Calculated properties

Crystal & Space group & Functional & R(450 nm) [%] & R(550 nm) [%] & R(633 nm) [%] & R(650 nm) [%] \\
\hline
tetragonal VNbTi & P4/nmm & DFT-r2SCAN & 52 & 55 & 61 & 61 \\
monoclinic Nb$_{3}$TaMg$_{2}$N$_{6}$ & C2/m & DFT-r2SCAN & 53 & 55 & 57 & 57 \\
orthorhombic Pd$_{2}$LaSi & Cmcm & DFT-r2SCAN & 46 & 41 & 48 & 49 \\
AlHf$_{2}$N MAX phase & P6$_{3}$/mmc & DFT-r2SCAN & 55 & 46 & 47 & 47 \\
monoclinic Bi$_{2}$IrMg$_{8}$ & C2/m & DFT-r2SCAN & 57 & 56 & 57 & 57 \\
rhombohedral Ni$_{2}$Ac$_{2}$Br & R$\bar{3}$m & r²SCAN+rVV10 & 40 & 44 & 45 & 46 \\
tetragonal Sn$_{4}$Au$_{3}$RhLa$_{2}$ & P$\bar{4}$m2 & DFT-r2SCAN & 47 & 55 & 54 & 54 \\
orthorhombic Al$_{3}$Zn$_{2}$Ag & Cmc2$_{1}$ & DFT-r2SCAN & 77 & 73 & 71 & 71 \\
tetragonal InNi$_{2}$Ce$_{2}$ & P4/mbm & DFT-r2SCAN & 52 & 53 & 54 & 55 \\
tetragonal ZnRh$_{4}$Si$_{2}$ & P4/mmm & DFT-r2SCAN & 47 & 49 & 52 & 53 \\
tetragonal PdMoZr$_{6}$ & I4/mmm & DFT-r2SCAN & 57 & 59 & 61 & 61 \\
Hf2ZnC & R-3m & DFT-r2SCAN & 43 & 40 & 48 & 51 \\
tetragonal Sn$_{2}$Ni$_{4}$Y & I4/mcm & DFT-r2SCAN & 42 & 46 & 49 & 51 \\
tetragonal Ga$_{4}$Ti$_{2}$Zr & I4/mmm & DFT-r2SCAN & 46 & 45 & 50 & 50 \\
orthorhombic AlCu$_{4}$Lu & Cmmm & DFT-r2SCAN & 41 & 63 & 76 & 78 \\
cubic ZnAu$_{2}$Ti & Fm$\bar{3}$m & DFT-r2SCAN & 46 & 38 & 42 & 44 \\